DFT results

Calculations on 6H-barium germanate with r²SCAN yield an energy of formation of -2.4 eV per atom.